Crystal  Symmetry  Case  Functional  Remark  Density of states N(E) averaged over approximately EF ± 0.4 eV [states/eV per atom]
YNbSe4  P2/m  W substituting for Nb, 1 in 4  r2SCAN meta-GGA  -  0.252
Hf₄I₂MgN₆Zn  I4/mmm  -  PW91  doubtful  0.210
C₂PTa  -  substitutional Sn on the P site (4-fold site) in a sheet, 1 of 8 replaced  optB88-vdW  -  0.265
Ge₃Si₂Sn  P3m1  substitutional Sb on the Sn site, 1 of 4 replaced  DFT (PBEsol)  doubtful  0.156
BSi₂Ti₆  P6̄2m  -  DFT (PBE)  -  0.723
SnTe₂  I4₁/amd  neutral Cu in an interstitial position, simulation box of 24 atoms  DFT (PBEsol)  -  0.608
Si₄TaTi  P1̄  -  r2SCAN meta-GGA  -  0.384
Si₃Ti₂Zr₃  P6₃/mcm  neutral Zr vacancy, simulation box of 32 atoms  r2SCAN meta-GGA  -  0.587